Calculations on Au₄K₂Rb₂SeS₃ (Imm2, #44) with DFT (LDA) (remark: doubtful: it includes the strain energy of another functional's geometry) yield an excess enthalpy over a mechanical mixture of Amm2 RbKAu₂S₂ and Amm2 RbKAu₂Se₂ of 2.850 meV per atom.